Calculated properties

Task: estimate the DD-PBE0 result for H interstitial in amorphous In-Ga-Zn-O (In:Ga:Zn = 2:1:1) (model 3 (171 atoms/cell), Fermi level at E$_C$, reservoir ½H$_2$) (remark: a learned potential made the glass; not checked against measurements).
Answer: formation energy of a hydroxyl with two nearby trapped electrons at the most stable site in charge state -1 -0.02 eV

Task: estimate the DFT-HSE06 result for H interstitial in amorphous In-Hf-Zn-O (In:Hf:Zn = 3:1:2) (model 1 (145 atoms/cell), Fermi level at E$_C$, reservoir ½H$_2$) (remark: a learned potential made the glass; not checked against measurements).
Answer: E$_{form}$ (q = +1, most stable site) -0.79 eV, minimum formation energy across sites in the -1 charge state, excluding non-hydride configurations at -1 0.13 eV and formation energy of a hydroxyl with two nearby trapped electrons at the most stable site in charge state -1 -0.66 eV

Q: What does HISS give for amorphous indium tin oxide (In:Sn = 5:1 in atomic ratio) with interstitial hydrogen (model 4 (155 atoms/cell), Fermi level at E$_C$, reservoir ½H$_2$) (remark: a learned potential made the glass; not checked against measurements; includes a lasting rearrangement of the glass)?
A: The formation energy of a hydroxyl with two nearby trapped electrons at the most stable site in charge state -1 is -0.51 eV.

Q: What does HISS give for H interstitial in amorphous InGaZnO$_4$ (cooling rate 270 K/ps) (model 2 (168 atoms/cell), Fermi level at E$_C$, reservoir ½H$_2$) (remark: a learned potential made the glass; not checked against measurements)?
A: The E$_{form}$ (q = +1, most stable site) is -0.70 eV.

Q: What does DD-PBE0 give for an O vacancy in amorphous In-Ga oxide (In:Ga = 1:5) (180-atom sample no. 5, Fermi level at the conduction band minimum, against ½O2) (remark: a learned potential made the glass; not checked against measurements)?
A: The E$_{form}$ (q = +2, most stable site) is 3.92 eV.

Q: What does HISS give for V_O defect in amorphous In-Zn oxide, In/Zn = 1/3 (model 2 (153 atoms/cell), Fermi level at E$_C$, reservoir ½O$_2$) (remark: a learned potential made the glass; not checked against measurements; corrected for the glass's own relaxation)?
A: The E$_{form}$ (q = +2, most stable site) is 2.10 eV.

Q: What does DD-PBE0 give for interstitial H in amorphous In-W oxide (In:W = 14:1) (156-atom sample no. 1, Fermi level at the conduction band minimum, against ½H2) (remark: a learned potential made the glass; not checked against measurements; includes a lasting rearrangement of the glass)?
A: The formation energy of a hydroxyl with two nearby trapped electrons at the most stable site in charge state -1 is 0.10 eV.

Q: What does HISS give for interstitial H in amorphous In-Zn oxide (In:Zn = 1:1) (162-atom sample no. 3, Fermi level at the conduction band minimum, against ½H2) (remark: a learned potential made the glass; not checked against measurements)?
A: The E$_{form}$ (q = +1, most stable site) is -1.33 eV.

Q: What does HSE06 (relaxed in HSE06) give for H interstitial in amorphous In-Al-Zn-O (In:Al:Zn = 3:1:2) (model 1 (154 atoms/cell), Fermi level at E$_C$, reservoir ½H$_2$) (remark: a learned potential made the glass; not checked against measurements)?
A: The E$_{form}$ (q = +1, most stable site) is -1.03 eV and the minimum formation energy across sites in the -1 charge state, excluding non-hydride configurations at -1 is 0.67 eV.

Task: estimate the DFT-HSE06 result for H interstitial in amorphous In-Si-Zn-O (In:Si:Zn = 3:1:2) (model 2 (145 atoms/cell), Fermi level at E$_C$, reservoir ½H$_2$) (remark: a learned potential made the glass; not checked against measurements; includes a lasting rearrangement of the glass).
Answer: formation energy of a hydroxyl with two nearby trapped electrons at the most stable site in charge state -1 0.06 eV

Q: What does DFT-HSE06 give for H interstitial in amorphous In-Ga-Sn-O (In:Ga:Sn = 4:1:1) (model 6 (155 atoms/cell), Fermi level at E$_C$, reservoir ½H$_2$) (remark: a learned potential made the glass; not checked against measurements; includes a lasting rearrangement of the glass)?
A: The formation energy of a hydroxyl with two nearby trapped electrons at the most stable site in charge state -1 is -0.08 eV.

Task: estimate the DD-PBE0 result for V_O defect in amorphous In-Zn oxide, In/Zn = 5/1 (model 5 (174 atoms/cell), Fermi level at E$_C$, reservoir ½O$_2$) (remark: a learned potential made the glass; not checked against measurements; corrected for the glass's own relaxation).
Answer: E$_{form}$ (q = +2, most stable site) 1.58 eV

Task: estimate the HSE06 (relaxed in HSE06) result for H interstitial in amorphous In-Ga-Zn-O (In:Ga:Zn = 1:1:4) (model 6 (156 atoms/cell), Fermi level at E$_C$, reservoir ½H$_2$) (remark: a learned potential made the glass; not checked against measurements).
Answer: formation energy of a hydroxyl with two nearby trapped electrons at the most stable site in charge state -1 0.35 eV

Task: estimate the DFT-HSE06 result for amorphous indium titanium oxide (In:Ti = 5:1 in atomic ratio) with interstitial hydrogen (model 6 (155 atoms/cell), Fermi level at E$_C$, reservoir ½H$_2$) (remark: a learned potential made the glass; not checked against measurements; includes a lasting rearrangement of the glass).
Answer: formation energy of a hydroxyl with two nearby trapped electrons at the most stable site in charge state -1 -0.16 eV

Q: What does HSE06 (relaxed in HSE06) give for H interstitial in amorphous In-Ga-Mg-O (In:Ga:Mg = 1:1:1) (model 2 (154 atoms/cell), Fermi level at E$_C$, reservoir ½H$_2$) (remark: a learned potential made the glass; not checked against measurements; includes a lasting rearrangement of the glass)?
A: The formation energy of a hydroxyl with two nearby trapped electrons at the most stable site in charge state -1 is -0.22 eV.